Computed values

DFT-PBE gives the (010) surface of lanthanum nickel carbide (space group Amm2) (9.1 Å film) a density of states within about 0.2 eV of the Fermi energy of 0.478 states/eV per atom. DFT (LDA) predicts that the (010) surface of MoAl2 (space group Cmmm) (6.1 Å film) has a density of states within about 0.2 eV of the Fermi energy of 0.952 states/eV per atom. r2SCAN+D3(BJ)-ATM gives a two-dimensional crystal of NbMoSe4 (space group Pmma) (2 layers) a density of states within about 0.2 eV of the Fermi energy of 0.553 states/eV per atom. DFT (LDA) predicts that the (100) surface of Zr6CN5 (space group C2/m) (4.8 Å film) has a density of states within about 0.2 eV of the Fermi energy of 0.458 states/eV per atom. DFT-PBEsol predicts that the (10-10) surface of delta′-niobium nitride (10.2 Å film) has a density of states within about 0.2 eV of the Fermi energy of 0.504 states/eV per atom. DFT-r2SCAN predicts that the (001) surface of AlCu (space group C2/m) (13.0 Å film) has a density of states within about 0.2 eV of the Fermi energy of 0.233 states/eV per atom. DFT-r2SCAN predicts that the (110) surface of zinc-blende tantalum carbide (3.4 Å film) has a density of states within about 0.2 eV of the Fermi energy of 1.019 states/eV per atom. DFT-PBEsol predicts that the (110) surface of FeCoB (space group Fmmm) (5.4 Å film) has a density of states within about 0.2 eV of the Fermi energy of 0.901 states/eV per atom, a spin polarization P close to the Fermi level of -47.51 % and a maximum local spin moment of 2.666 μ_B. vdW-DF-C09 gives the (10-10) surface of Ti2Ga (space group P63/mmc) (3.9 Å film) a density of states within about 0.2 eV of the Fermi energy of 2.053 states/eV per atom. DFT-PBE predicts that the (0001) surface of LiIn2 (space group P-3m1) (7.2 Å film) has a density of states within about 0.2 eV of the Fermi energy of 0.417 states/eV per atom. DFT-r2SCAN gives the (11-20) surface of GeSi3C3Sn (space group P3m1) (5.0 Å film) (remark: doubtful) a density of states within about 0.2 eV of the Fermi energy of 0.262 states/eV per atom. DFT-r2SCAN predicts that the (100) surface of SrAuSi3 (space group I4mm) (6.7 Å film) (remark: doubtful) has a density of states within about 0.2 eV of the Fermi energy of 0.483 states/eV per atom. DFT-r2SCAN gives the (110) surface of CoNiSi2 (space group Pmm2) (6.5 Å film) a density of states within about 0.2 eV of the Fermi energy of 0.491 states/eV per atom, a spin polarization P close to the Fermi level of -7.70 % and a maximum local spin moment of 0.718 μ_B. PW91 predicts that MnP-type NiSi (space group Pnma) has a density of states within about 0.2 eV of the Fermi energy of 0.287 states/eV per atom. DFT-PBEsol predicts that the (001) surface of Pt3Pd2 (space group C2/m) (4.4 Å film) has a density of states within about 0.2 eV of the Fermi energy of 1.969 states/eV per atom. DFT-PBEsol predicts that the (11-20) surface of PtPd2Bi3 (space group R-3c) (3.7 Å film) (remark: doubtful) has a density of states within about 0.2 eV of the Fermi energy of 0.688 states/eV per atom. DFT-PBE gives the (100) surface of NbMo (space group P2/m) (9.3 Å film) a density of states within about 0.2 eV of the Fermi energy of 0.674 states/eV per atom. DFT-PBEsol gives Ti2NbN3 (space group I4/mmm) a density of states within about 0.2 eV of the Fermi energy of 0.420 states/eV per atom. DFT-r2SCAN gives the (010) surface of YbBiSb (space group Amm2) (9.1 Å film) (remark: doubtful) a density of states within about 0.2 eV of the Fermi energy of 0.867 states/eV per atom. DFT-PBEsol gives the (10-10) surface of hcp cadmium (space group P6_3/mmc) (7.6 Å film) (remark: doubtful) a density of states within about 0.2 eV of the Fermi energy of 0.411 states/eV per atom. DFT-r2SCAN predicts that the (010) surface of MoPt2-type VNi2 (8.9 Å film) has a density of states within about 0.2 eV of the Fermi energy of 1.242 states/eV per atom. DFT (LDA) predicts that a slab model of the (001) surface of niobium carbide (about 9 Å thick, with In for the outermost Nb) has a density of states within about 0.2 eV of the Fermi energy of 0.326 states/eV per atom. DFT-PBE predicts that the (11-20) surface of TiNbC2 (space group R-3m) (6.2 Å film) has a density of states within about 0.2 eV of the Fermi energy of 0.558 states/eV per atom. rev-vdW-DF2 predicts that the (100) surface of In2AlP2Sb (space group I4mm) (7.4 Å film) has a density of states within about 0.2 eV of the Fermi energy of 0.340 states/eV per atom. DFT-PBE predicts that a slab model of the (100) surface of vanadium dioxide (about 9 Å thick, with S for the outermost O) has a density of states within about 0.2 eV of the Fermi energy of 0.382 states/eV per atom, a spin polarization P close to the Fermi level of 87.29 % and a maximum local spin moment of 1.041 μ_B. DFT-PBE gives the (11-20) surface of L11 PtPd (5.6 Å film) a density of states within about 0.2 eV of the Fermi energy of 1.986 states/eV per atom. DFT-PBE gives the (10-10) surface of AuCuSb2 (space group P-3m1) (3.8 Å film) a density of states within about 0.2 eV of the Fermi energy of 0.253 states/eV per atom. DFT (LDA) gives the (010) surface of MgAl4 (space group P-1) (9.4 Å film) a density of states within about 0.2 eV of the Fermi energy of 0.469 states/eV per atom. r2SCAN+D3(BJ) predicts that the (11-20) surface of Ca2N (space group R-3m) (8.9 Å film) has a density of states within about 0.2 eV of the Fermi energy of 0.310 states/eV per atom. DFT-PBEsol predicts that FeNiB2 (space group Pmc2_1) (remark: doubtful) has a density of states within about 0.2 eV of the Fermi energy of 0.237 states/eV per atom. DFT-PBE predicts that a two-dimensional crystal of ordered PtS0.5Te0.5 (space group R3m) (4 layers) has a density of states within about 0.2 eV of the Fermi energy of 0.522 states/eV per atom. DFT-PBEsol gives FeNiF4 (space group Cmmm) a density of states within about 0.2 eV of the Fermi energy of 0.627 states/eV per atom, a spin polarization P close to the Fermi level of -100 %, a maximum local spin moment of 3.703 μ_B, an isotropic shear modulus μ (Hill approximation) of 32.93 GPa and a Hill-averaged Young's modulus of 90.16 GPa.